formula	space group	theory	result
Ca2GeN2	Cmce	r2SCAN meta-GGA	shortest Ge–N distance 1.85 Å; shortest Ca–N distance 2.39 Å
SrZnSn(PO4)2	P-1	r2SCAN meta-GGA	C44 27.1 GPa; C55 28.5 GPa; C66 31.0 GPa; C14 -5.8 GPa; C15 -24.4 GPa; C16 16.2 GPa
Ca4CuAl3	Pmm2	r2SCAN meta-GGA	elastic shear modulus 20.4 GPa; elastic modulus 51.1 GPa; ν 0.25; calculated density 2.34 g/cm³; K 32.1 GPa; universal anisotropy factor AU 1.7
Y3PtSn3	C2/m	r2SCAN meta-GGA	density of states at the Fermi level with spin-orbit coupling 0.53 per eV per atom